{"formula": "vacuum-separated Hf0.5Zr0.5O2 (-111) slab containing 5 cation layers and constructed from the monoclinic structure (space group P21/c)", "case": "alternating Hf and Zr planes, 2×1 supercell, clean surfaces", "xc": "r²SCAN+rVV10", "remark": "this method missed its lab check", "Δd_1,2/d_bulk (cation layers counted from the surface, average of both surfaces) [%]": 0.5, "Δd_2,3/d_bulk (cation layers counted from the surface, average of both surfaces) [%]": 0.2}
{"formula": "Sc–ligand bond breaking in Sc(CH3CH(CH2)CH3)Br2* to produce ScBr2* + CH3CH(CH2)CH3* on the Al/Sc-terminated Al3Sc(111) slab", "xc": "r²SCAN+rVV10//rev-vdW-DF2", "remark": "the same calculation in rev-vdW-DF2 missed its lab check", "reaction barrier measured from the adsorbed reactant [eV]": 0.38}
{"formula": "tetragonal GeSi3", "sg": "#115", "case": "zinc substitutional on germanium, chemically ordered alloy", "xc": "DFT-r2SCAN", "remark": "this charge state isn't settled; may be far off, from a poor partition", "Q_Bader(Zn), q = 0 [e]": 0.04}
{"formula": "NH2N adsorbed on Ni(111)", "xc": "rev-vdW-DF2", "remark": "this method missed its lab check", "formation energy relative to NH3(g) and H2(g) [eV]": 0.98}
{"formula": "single gas-phase pair of neutral Ge and In atoms", "case": "classical trajectories on the repulsive branch of the lowest potential curve found, at the stated c.m. energy", "xc": "scalar-relativistic LDA", "remark": "not checked against measurements; the basis may hold a barely bound electron too tightly", "elastic momentum-transfer cross section Qm at 3000 eV [Å²]": 0.843}
{"formula": "dissociation of aqueous [Cr(HO2)(H2O)5]²⁺ into [Cr(HO2)(OH)(H2O)4]⁺ and H⁺", "case": "ligand, in any protonation state: peroxide", "xc": "LC-ωPBE-D3(BJ)/SMD//B3LYP-D4 with no outer waters and a literature proton hydration energy", "remark": "the same calculation in ωB97M-V/SMD missed its lab check; the method's mean absolute error on like measurements is 4.1 log units", "pK_a at 25 °C": 2.1}
{"formula": "low-density a-InGaZnO4 model with ρ = 5.53 g·cm⁻³", "case": "Ga atom (bonded to 4 O; 3.98 Å from the defect) at an O vacancy holding one H (charge -1; as H on metal; the missing O was bonded to 1 Ga and 3 Zn; nearest metals Zn at 2.0 Å, Ga at 2.2 Å, Zn at 2.5 Å, Zn at 2.5 Å and Zn at 2.7 Å)", "xc": "DFT-r2SCAN", "remark": "not checked against measurements; a learned potential made the glass; it may ionize in a larger cell; metals trap two of the electrons, and in HSE06 such forms are almost never as stable as charge +1; without the cell's charged background, about 0.2 eV higher per unit of positive charge; with the core hole its sign may differ", "ΔEB(Ga 1s, initial state) with respect to the pristine-film Ga average [eV]": 0.28, "initial-state Ga 1s core-level shift (CLS) from the same atom's binding energy in the pristine structure [eV]": 0.24}
{"formula": "normal near-interfacial Si-Si bond (Cl added) in SiO2-on-Si(001) model 2", "case": "at a depth of 1.9 Å in the Si from interface 1", "xc": "TASK", "remark": "one site in one model; one charge is only metastable; the passivant doesn't stay bonded at the defect; a lower state of another sort isn't counted; the same calculation in HSE06 missed its lab check", "Et − Ev (0/-1), Si [eV]": -0.29}
{"formula": "amorphous InZnO_x (In/Zn = 1/2)", "case": "In atom (neighbours O at 2.04, 2.12, 2.16, 2.19 and 2.20 Å; nearest metal Zn at 3.03 Å; 3.57 Å from the defect) at an O vacancy holding two H (charge +1; as two H on metals; the missing O was bonded to 2 In and 2 Zn; nearest metals Zn at 1.9 Å, In at 2.1 Å, In at 2.3 Å, Zn at 3.0 Å and Zn at 3.4 Å)", "xc": "LAK on r²SCAN geometries", "remark": "a learned potential made the glass; this form is never the stable one in HSE06", "atomic s spin population ρs in the PAW sphere [electrons]": -0.002, "np↑ − np↓ within the atomic PAW sphere [electrons]": -0.002, "net spin of d character in the atom's projector augmented-wave sphere [electrons]": 0.001}
{"formula": "the reaction BC* → B* + C* on Al/Rh-terminated RhAl(110)", "xc": "rev-vdW-DF2", "remark": "not checked against measurements", "ΔEr (each adsorbed species calculated separately) [eV]": 0.74}
{"formula": "bare (111) face of copper", "case": "butylphosphonic acid adsorbed, 1.48 nm² supercell", "xc": "RPBE//r²SCAN+rVV10", "remark": "not checked against measurements", "energy change on adsorption of the intact molecule (negative if bound) [eV]": 0.22}
{"formula": "gaseous Hf(OEt)2", "case": "name: diethoxohafnium", "xc": "r²SCAN-D4//ωB97X-D3(BJ)", "remark": "not checked against measurements", "first vertical ionization energy [eV]": 6.09, "AIE [eV]": 5.68, "adiabatic EA [eV]": 0.43, "anion VDE [eV]": 0.78}
{"formula": "beta-gallium(III) oxide", "sg": "#12", "case": "hafnium substitutional on gallium, octahedrally coordinated Ga site, q = +1, defect density 1e20 cm⁻³, without phonon-carrier scattering", "xc": "HSE06 (partly with r²SCAN force constants) + T-matrix and Boltzmann transport", "remark": "the same calculation in r2SCAN missed its lab check on dopants that give free carriers; the defect's scattering is probably a little low", "mean phonon scattering rate at 1.5 THz due solely to defect-induced IFC changes [ns⁻¹]": 0.43, "mean phonon scattering rate at 2 THz due solely to defect-induced IFC changes [ns⁻¹]": 2.4, "mean phonon scattering rate at 3 THz due solely to defect-induced IFC changes [ns⁻¹]": 22, "mean phonon scattering rate at 4 THz due solely to defect-induced IFC changes [ns⁻¹]": 55, "mean phonon scattering rate at 6 THz due solely to defect-induced IFC changes [ns⁻¹]": 31}
{"formula": "vacuum-separated HfO2 (100) slab containing 7 cation layers and constructed from the monoclinic structure (space group P21/c)", "case": "bare surfaces", "xc": "one-shot HSE06 on r²SCAN+rVV10 orbitals and geometries", "remark": "not checked against measurements; the k-mesh can miss a band edge", "E_vac − E_CBM(bulk) at the surface with the higher vacuum level [eV]": 2.91, "electron affinity χ of the lower-E_vac face, referenced to the bulk conduction band minimum [eV]": 2.67}
{"formula": "gas-phase ion-pair formation e⁻ + WO2(NEtMe)2 → WO(NEtMe)2⁺ + O⁻ + e⁻", "xc": "PBE0-D3(BJ)//ωB97X-D3(BJ)", "remark": "not checked against measurements", "0 K thermochemical threshold energy [eV]": 11.88}
{"formula": "the gas-phase dissociation Ru(EtCp)Me(CO)2 → Ru(EtCp)Me(CO) + CO", "xc": "B2GP-PLYP-D3(BJ)//ωB97X-D3(BJ)", "remark": "not checked against measurements", "D_0 [eV]": 2.29}